{"compound": "baddeleyite-type HfO2", "system": "point defect As_{O}, charge +2, spin 1/2, on the O site with 3 Hf at a mean 2.08 Å, about C1 symmetry, nucleus: O with 4 Hf at 2.05 to 2.29 Å, 2.54 Å from the atom with the most spin", "method": "DD-PBE0 on HSE06 geometries", "remark": "this charge is never the stable one", "¹⁷O hyperfine coupling (Axx + Ayy + Azz)/3 [MHz]": -15.1, "anisotropic ¹⁷O hyperfine coupling constant b (A∥ = a + 2b) [MHz]": -4.16, "¹⁷O nuclear quadrupole coupling e²Qq/h [MHz]": -1.43, "∫(ρ↑ − ρ↓) dV over the atom's Voronoi cell [electrons]": 0.029}
{"compound": "sapphire (Al2O3)", "system": "C_{O}–V_{O} pair, charge -1, spin 1/2, about C1 symmetry, nucleus: O with 4 Al at 1.86 to 1.97 Å, 1.86 Å from the atom with the most spin", "method": "DD-PBE0 on HSE06 geometries", "¹⁷O hyperfine coupling (Axx + Ayy + Azz)/3 [MHz]": -21.1, "anisotropic ¹⁷O hyperfine coupling constant b (A∥ = a + 2b) [MHz]": -3.62, "¹⁷O nuclear quadrupole coupling e²Qq/h [MHz]": 2.31, "∫(ρ↑ − ρ↓) dV over the atom's Voronoi cell [electrons]": 0.027}
{"compound": "α-quartz SiO2", "space_group": "P3221", "system": "N on O's site, charge +1, spin 1, about C1 symmetry, nucleus: O with 2 Si at 1.58 to 1.63 Å, 2.67 Å from the atom with the most spin", "method": "r2SCAN on HSE06 geometries", "remark": "HSE06, which gave the structure, may spread the hole too far; in a test radical the isotropic part was over 25% off the all-electron value", "¹⁷O hyperfine coupling (Axx + Ayy + Azz)/3 [MHz]": -1.52, "anisotropic ¹⁷O hyperfine coupling constant b (A∥ = a + 2b) [MHz]": -4.10}